First-principles data

| Crystal | Space group | Case | Functional | Remark | CBM effective mass [mₑ] |
|---|---|---|---|---|---|
| InPrRa2Te5 | Cmc2_1, no. 36 | carriers: both | HSE06 with spin-orbit coupling where it matters | without spin-orbit coupling | 0.25 |
| defect chalcopyrite In2HgTe4 | I-4, no. 82 | - | HSE06 with spin-orbit coupling where it matters, over all directions | - | 0.11 |
| Ca2Mg2As2O | I4/mmm | - | r2SCAN, without spin-orbit coupling, over all directions | - | 0.25 |
| Ca3AlSb3 | Pnma | - | r2SCAN+rVV10, without spin-orbit coupling, over all directions | - | 0.32 |
| Ruddlesden-Popper ZrBa2O4 | - | - | r2SCAN, without spin-orbit coupling, over all directions | - | 0.57 |
| Sb4Cl13F7 | P1, no. 1 | - | HSE06 with spin-orbit coupling where it matters, over all directions | - | 0.83 |
| spinel SnInCuS4 | Imma, no. 74 | - | HSE06 with spin-orbit coupling where it matters, over all directions | - | 0.44 |
| Ga3CuAs2Se2 | P-4m2, no. 115 | - | HSE06 with spin-orbit coupling where it matters, over all directions | - | 0.09 |